DFT results

## tetragonal Al2SiS (space group I-42d), uniaxially strained by +1% along [100]
r²SCAN results
frequency of the lowest Γ-point optical mode (negative values denote imaginary frequencies): 128.8 cm⁻¹
Tr(κL)/3 at 300 K: 23.60 W/m-K
κL perpendicular to c at 300 K: 23.73 W/m-K
c-axis component of the lattice thermal conductivity tensor at 300 K: 23.33 W/m-K
mean κ_lat of the monoisotopic crystal at T = 300 K: 23.77 W/m-K

## tetragonal ZrIn3 (space group I4/mmm), under biaxial strain of +2.4% in the (001) plane
HSE results
calculated band gap: 0.0 eV

## hexagonal NiSn (space group P63/mmc), lattice parameters set to IrSn values
GGA-PBEsol results
frequency of the lowest Γ-point optical mode (negative values denote imaginary frequencies): 103.4 cm⁻¹

## rhombohedral Cd2Pb3S2Te3 (space group R3m), lattice parameters set to Cd2Hg3S2Te3 values
GGA-PBEsol results
frequency of the lowest Γ-point optical mode (negative values denote imaginary frequencies): -28.26 cm⁻¹

## trigonal ZrTi (space group P-3m1), 4:4 superlattice
GGA-PBEsol results
density of states N(E) averaged over approximately EF ± 0.4 eV: 1.333 states/eV per atom

## cubic ZrAgAu4 (space group F-43m)
GGA-PBEsol results
calculated band gap: 0.0 eV

## Pd5Al (space group C2/m), on the lattice of Pd5Sn
HISS results
density of states N(E) averaged over approximately EF ± 0.2 eV: 0.352 states/eV per atom

## Ta4GaC2P (space group P-6m2)
MS-B86bl results
density of states N(E) averaged over approximately EF ± 0.2 eV: 0.322 states/eV per atom